According to r²SCAN, an O atom (neighbours In at 2.09 Å (which has 6 O), In at 2.12 Å (5 O), In at 2.23 Å (5 O), In at 2.53 Å (5 O); 2.55 Å from the defect) at interstitial H (charge -1; as H on metal; nearest metals In at 1.8 Å, In at 2.0 Å, Ga at 3.2 Å, Zn at 3.3 Å and Ga at 3.5 Å) in amorphous In-Ga-Zn oxide (In:Ga:Zn = 3:1:1) (remark: not checked against measurements; a learned potential made the glass; usually not the lowest form at this charge; without the cell's charged background, about 0.2 eV higher per unit of positive charge; with the core hole its sign may differ) has an initial-state O 1s core-level binding energy shift relative to the O average in the defect-free film of -0.56 eV and an initial-state chemical shift of the O 1s XPS binding energy from the same atom's defect-free value of -0.49 eV.

At the PBEsol on HSE06 geometries level, C on Ge's site next to N on Ge's site in diamond-cubic Ge in Fd-3m (at the measured lattice, charge 0, spin 1/2, about C3v symmetry, nucleus: Ge with 1 C at 1.99 Å and 3 Ge at 2.47 to 2.50 Å, 1.99 Å from the atom with the most spin, mean of 3 alike) (remark: the isotropic part lacks core polarization) shows an isotropic hyperfine coupling A_iso of the ⁷³Ge nucleus of 5.41 MHz and a ⁷³Ge axial hyperfine parameter b (defined by A∥ = a + 2b) of -0.05 MHz.

According to ωB97M-V/SMD//B3LYP-D4, the Si–Cl bond-breaking reaction of Si(SiH₃)₃–Cl, a cluster model for Si following halogen-based etching, with OH⁻(aq) (3 further explicit waters, etchant at 1 mol/L, direct path with no adduct) (remark: this method missed its lab check; the change with temperature is unreliable) has a Gibbs free energy barrier at 80 °C (largest rise from the reactants or any preceding minimum) of 44.7 kJ mol⁻¹ and a log10 of the per-bond transition state theory rate in s⁻¹ at 80 °C in 1 M etchant of 6.3.

At the RPBE ΔSCF on r2SCAN+rVV10 geometries level, an O atom (bonded to C; O-C 1.14 Å; one of 2 alike) of intact adsorbed Co2(CO)8 on clean Cu(111) (coverage 1.14 per nm²) (remark: its lab check passed, but had no case like this; at best metastable, as a reacted form is lower; a charge-transfer final state, so the main line may lie higher) shows an O 1s core-level binding energy relative to EF (calibrated against one experimental peak) of 533.28 eV.

According to r²SCAN, an O atom (bonded to 1 Ga and 3 Zn; 2.90 Å from the defect) at an O vacancy holding one H (charge -1; as H on metal; the missing O was bonded to 1 In, 1 Ga and 1 Zn; nearest metals Zn at 1.5 Å, Ga at 1.8 Å, In at 2.0 Å, Ga at 2.7 Å and Zn at 3.5 Å) in amorphous 2:1:1 indium-gallium-zinc oxide (remark: not checked against measurements; a learned potential made the glass; the structure isn't a minimum in HSE06; it may ionize in a larger cell; metals trap two of the electrons, and in HSE06 such forms are almost never as stable as charge +1; without the cell's charged background, about 0.2 eV higher per unit of positive charge; with the core hole its sign may differ) has an initial-state O 1s core-level binding energy shift relative to the O average in the defect-free film of 0.31 eV and an initial-state chemical shift of the O 1s XPS binding energy from the same atom's defect-free value of -0.18 eV.

At the r2SCAN+rVV10 level, InMe3 adsorbed on bare monoclinic WO3(001) (coverage 0.92 per nm², intact) (remark: partly dissociated, with a bond stretched by over 18%; at best metastable, as a reacted form is lower in r2SCAN+rVV10) shows a length of the shortest adsorbate-to-surface C-W bond of 2.30 angstrom, a length of the shortest adsorbate-to-surface In-O bond of 2.24 angstrom and a largest change in d(In–C) from the free to the adsorbed molecule of 0.442 angstrom.

At the r²SCAN level, an O atom (bonded to 1 In and 3 Zn; 2.77 Å from the defect) at interstitial H (charge +1; as a hydroxyl; nearest metals In at 2.6 Å, In at 2.6 Å, In at 2.7 Å, Zn at 2.8 Å and Zn at 2.9 Å) in non-crystalline In-Zn oxide of metal composition In:Zn = 2:1 (remark: not checked against measurements; a learned potential made the glass; without the cell's charged background, about 0.2 eV higher per unit of positive charge; with the core hole its sign may differ) shows an initial-state O 1s core-level binding energy shift relative to the O average in the defect-free film of 0.57 eV and an initial-state chemical shift of the O 1s XPS binding energy from the same atom's defect-free value of 0.12 eV.

According to PBEsol on r2SCAN geometries, Ir diffusing by the vacancy mechanism in cubic titanium nitride in Fm3̄m (on N's site, paired with a vacancy of N, rich limits set by the pure elements or spontaneous vacancies, ignoring other compounds) (remark: the same calculation in r2SCAN missed its lab check; diffusion in real samples may be far faster) has an Ea for diffusion, equilibrium cv, Ti-rich of 3.07 eV and an Ea for diffusion, equilibrium cv, N-rich of 5.61 eV.

According to r²SCAN, the 15 O atoms (those within 4 Å of the defect) at an O vacancy holding one H (charge -1; as H on metal; the missing O was bonded to 4 In; nearest metals In at 2.0 Å, In at 2.1 Å, In at 2.3 Å, In at 2.4 Å and In at 3.8 Å) in non-crystalline In-Ga oxide of metal composition In:Ga = 1:1 (remark: not checked against measurements; a learned potential made the glass; it may ionize in a larger cell; metals trap two of the electrons, and in HSE06 such forms are almost never as stable as charge +1; without the cell's charged background, about 0.2 eV higher per unit of positive charge) has a mean O 1s binding energy shift in the initial-state approximation, relative to the same atoms without the defect of -0.08 eV.

At the HSE level, O interstitial in amorphous In-Ga-Zn-O (In:Ga:Zn = 10:1:1) (remark: a learned potential made the glass; not checked against measurements; it may sooner change its charge at most sites; a lower hop is often missed) shows a standard deviation over sites of the lowest single-hop barrier (charge -2, the spare oxide ion moves on) of 0.32 eV and a standard deviation over sites of the lowest single-hop barrier (charge 0, the O-O bond passes to another pair of O) of 0.34 eV.

According to rev-vdW-DF2//r2SCAN+rVV10, the reaction As(CH3)3(g) → As(CH3)2* + CH3* (dissociative adsorption; As(CH3)2 goes to the Sb atom and CH3 to the Ga atom) at two bonded surface atoms (bare Ga and bare Sb) on clean GaSb(110) surface (1.58 nm² cell) (remark: r2SCAN+rVV10 missed its lab check on barriers; a lower path may exist; one fragment hasn't reached its own site; other bonds change too) has an Ea,rev of 0.03 eV.

According to PBE0-D3(BJ) on r2SCAN+rVV10 geometries, the reaction Ge-Se + H2S → Ge-SH + H-Se of one molecule with one Ge-Se bond in a-GeSe₂ (at one 2.44 Å bond picked for a low transition state, with the attacked Ge bonded to 2 Se, and the leaving Se to 2 Ge at an angle of 94° to the bond) (remark: a learned potential made the glass; the attacked bond doesn't fully break) has a calculated Γ-point band gap of the cell at the transition state of 2.32 eV and a calculated Eg (supercell, Γ, product state) of 2.35 eV.